chalcopyrite As2SiZn (space group I-42d), Ir-on-Si substitution, 1-in-8 replacement by r²SCAN+D3(BJ)-ATM (remark: doubtful: it includes the strain energy of another functional's geometry) -> substitutional energy 1.59 eV
YIrAl4Si2 (yttrium iridium aluminum silicide) (space group P4/mmm), Pd-on-Ir substitution, 1-in-4 replacement by hybrid DFT (HSE06) (remark: doubtful: it includes the strain energy of another functional's geometry) -> substitutional energy 1.03 eV
chalcopyrite CuGaS2 (space group I-42d), Rh substituting for Ga, 1 in 8 by MACE-MPA-0 (machine-learned potential) -> substitutional energy 1.87 eV
Ga5PSb4 (space group I-4), Sn-on-Ga substitution (next to 4 Sb), 1-in-20 replacement by r²SCAN+D3(BJ) (remark: doubtful) -> substitutional energy 1.12 eV
Cd2PbSTe2 (space group P3m1), Zn-on-Cd substitution (next to 4 Te), 1-in-8 replacement by optPBE-vdW -> substitutional energy 0.04 eV
Mg2Cd3Se5 (magnesium cadmium selenide) (space group I-4m2), I-on-Se substitution (site 1 of 3), 1-in-25 replacement by hybrid DFT (HSE06) (remark: doubtful: it includes the strain energy of another functional's geometry) -> substitutional energy 1.50 eV
NbCo2 (space group Fd-3m), Ru substituting for Nb, 1 in 8 by DFT (r2SCAN) (remark: doubtful: the cells may be in different spin or electronic states, so their differences needn't come from the stated change) -> substitutional energy -2.35 eV
Sc-Pt compound ScPt2 (space group Fddd), Ni-on-Pt substitution (next to 6 Pt and 6 Sc), 1-in-16 replacement by MACE-MPA-0 (machine-learned potential) -> substitutional energy 1.13 eV
Pb7SSe2Te4 (space group P1), Bi-on-Te substitution (site 4 of 4), 1-in-8 replacement by MACE-MPA-0 (machine-learned potential) -> substitutional energy 1.34 eV
ZrNi5As (zirconium nickel arsenide) (space group P4/mmm), Sn-on-As substitution, 1-in-4 replacement by MACE-MPA-0 (machine-learned potential) -> substitutional energy 1.26 eV
Mg2Ni3O8 (space group C2/m), Cl substituting for O (next to 1 Mg and 2 Ni), 1 in 16 by DFT-PBEsol (remark: doubtful) -> substitutional energy 1.19 eV
La2BiO2 (space group I4/mmm), Na substituting for La, 1 in 10 by DFT (LDA) -> substitutional energy 4.24 eV
Nb-Ir compound NbIr (space group P4/mmm), Pd-on-Nb substitution, 1-in-16 replacement by optB88-vdW (remark: doubtful: it includes the strain energy of another functional's geometry) -> substitutional energy 0.55 eV
Ag2MnGeS4 (space group I-4), P substituting for S, 1 in 16 by DFT-PBEsol -> substitutional energy 1.21 eV
chalcopyrite MgSiAs2 (space group I-42d), Mn substituting for Si, 1 in 8 by hybrid DFT (HSE06) (remark: doubtful: it includes the strain energy of another functional's geometry) -> substitutional energy 1.48 eV
As3La6Se2Te (space group P-1), Cl-on-Se substitution, 1-in-6 replacement by DFT (r2SCAN) -> substitutional energy 0.65 eV
Cu2InAlTe4 (space group I-4), Ge substituting for In, 1 in 5 by MACE-MPA-0 (machine-learned potential) -> substitutional energy 0.99 eV
pyrite-type O2Pb, Sn-on-Pb substitution, 1-in-16 replacement by GAM -> substitutional energy -2.25 eV
Y2Pd6P3 (yttrium palladium phosphide) (space group P31m), As-on-P substitution, 1-in-9 replacement by r²SCAN-L -> substitutional energy 0.43 eV
Au-In-Sn compound Au2InSn3 (space group P-6m2), Zn-on-Au substitution (next to 1 Au, 1 In and 6 Sn), 1-in-12 replacement by DFT-PBEsol (remark: doubtful) -> substitutional energy 0.35 eV
La2TaNbO8 (lanthanum tantalum niobium oxide) (space group P2), Zr-on-La substitution (site 1 of 2), 1-in-4 replacement by r²SCAN+rVV10 (remark: doubtful: it includes the strain energy of another functional's geometry) -> substitutional energy 1.84 eV
GeSi6Sn3 (space group Cm), Pb-on-Sn substitution (site 1 of 3), 1-in-9 replacement by PET-OMAD-S (machine-learned potential) -> substitutional energy 0.62 eV
Mg-In-Bi compound Mg2InBi (space group P4/mmm), As-on-Bi substitution, 1-in-8 replacement by r²SCAN+SOC (remark: doubtful: it includes the strain energy of another functional's geometry) -> substitutional energy -0.35 eV
X2-O5SiY2 (space group C2/c), Sr-on-Y substitution (6-fold site), 1-in-8 replacement by MACE-MPA-0 (machine-learned potential) -> substitutional energy 2.96 eV